Computed values

Within revTPSS, lanthanum niobate in P4̄m2, tetragonal (keeping the LuNbO₄ lattice) is found to have an electron effective mass m* of 0.72 m_0.

CsInCl₂ in Cmcm, orthorhombic was studied in optB88-vdW, where its electron effective mass m* equals 0.87 m_0.

Within rVV10, rock-salt silicon carbide in Fm3̄m, cubic is found to have an E_f of 0.60 eV/atom. Experimentally, SiC (phase not stated) has a formation enthalpy of -65.3 kJ/mol (298 K).

Within PBEsol, Co₃PdSi₄ in R3, rhombohedral (at a pressure of 12 GPa) is found to have a N(E) within ~0.2 eV of EF of 0.403 states/eV per atom.